DFT results

Within DFT-PBEsol, PbZnSeTe (space group P3m1) (on the lattice of PbCdSeTe) is found to have a m_e* of 0.17 m_e.
Co11ZnO16 (space group P-4m2) was studied in PBE+U, where its E_f equals -1.43 eV atom⁻¹.
Within PBE+D3(BJ), Ca2GaPb (space group Amm2, orthorhombic) is found to have a DOS within ~0.2 eV of E_F of 0.328 states/eV per atom and a ⟨v_F⟩ of 4.404 10⁵ m/s.
When TiO2 (anatase, I41/amd) is measured, the electron mass is 1 m_e (approximate). titania(B) was studied in GFN1-xTB (tight binding), where its m_e* equals 2.45 m_e.
Ba2NiGaF9 (space group P21) was studied in PBE+U, where its V/N equals 14.9 Å³ per atom.
Within HSE06@PBE, In8Te3Se3S2 (space group P3m1, trigonal) (+1.2% uniaxial strain along [1-100]) is found to have a calculated E_gap of 0.34 eV.
CoCu2 (space group I4/mmm, tetragonal) (+1% biaxial strain in the (110) plane) was studied in DFT-r2SCAN, where its net magnetization equals 0.58 μB per atom.
CdInS2Br (space group C2/m, monoclinic) (on the lattice of CdBiS2Br) was studied in DFT-r2SCAN, where its average nearest-neighbour interatomic distance equals 2.597 Å and its average distance from the In site to its 5 nearest neighbors equals 2.648 Å.
Within DFT-PBEsol, BaCd2P2 (space group P-3m1, trigonal) is found to have an E_f of -0.62 eV atom⁻¹.
SiGe (space group Pmma) was studied in GFN1-xTB (tight binding), where its lowest ω_opt(Γ) (< 0 if imaginary) equals 82.81 cm^-1.
Al2TeSe (space group R3m, rhombohedral) was studied in PBE+D3(BJ), where its orientationally averaged effective hole mass (harmonic average) equals 0.345 m_e, its shear modulus (VRH average) equals 17.61 GPa, its VRH Young's modulus equals 43.65 GPa, its C11 equals 81.35 GPa and its C12 equals 20.79 GPa.
VReSe4 (space group P-6m2, hexagonal) was studied in PBE+D3(BJ), where its net magnetization equals 0.14 μB per atom.